r2SCAN gives a defect pair of substitutional N on the O site and substitutional Zr on the La site in hexagonal lanthanum oxide (remark: the host may rearrange around N_O–Zr_La(+6); N_O–Zr_La(+6) may not be converged; the host may rearrange around N_O–Zr_La(+5); N_O–Zr_La(+5) may not be converged) a (+5/+6) CTL above the VBM of 0.27 eV.